Computed values

1. KTl3(SeO3)2 (space group P-3m1): r²SCAN + spin-orbit coupling spin-orbit-induced spin splitting in the valence band 0.00 meV, VB spin-splitting coefficient α 0.00 eV Å, spin splitting of the conduction band 0.00 meV, conduction-band spin-splitting coefficient α 0.00 eV Å